Formula & Symmetry & System & experimental value & Theory & Result \\
\hline
ReWS$_{4}$ & #8 & 2D sheet, N = 2 layers & - & PBE+D3(BJ) & work function 4.30 eV \\
(010)-oriented GaIn$_{2}$PAs$_{2}$ surface & #8 & thickness t = 8.3 Å & - & PBEsol & electron affinity χ 3.93 eV \\
(0001)-oriented A-type Lu$_{2}$O$_{3}$ surface & - & thickness t = 5.7 Å & Lu2O3 (Ia-3): electron affinity 2 eV & rSCAN & electron affinity χ 2.81 eV \\
rock-salt TiN & Fm-3m & neutral O interstitial, 32-atom cell & - & PBEsol & maximum change in position of a host atom 0.287 Å \\